First-principles data

DFT (r2SCAN) predicts that Ti4NiIr (P4/mmm, no. 123) (remark: metallic, and in good metals electrons carry most of the heat) has a bulk over shear modulus of 2.10, a longitudinal sound speed of 5.82 km/s, a transverse sound speed of 3.14 km/s, a mean sound speed of 3.51 km/s, a Debye temperature of 425 K and a minimum lattice thermal conductivity of 1.1 W/(m K).

DFT (r2SCAN) predicts that Zr2FeRu (Fm-3m) (remark: metallic, and in good metals electrons carry most of the heat) has a bulk over shear modulus of 2.45, a longitudinal sound speed of 5.45 km/s, a transverse sound speed of 2.81 km/s, a mean sound speed of 3.14 km/s, a Debye temperature of 365 K and a minimum lattice thermal conductivity of 0.94 W/(m K).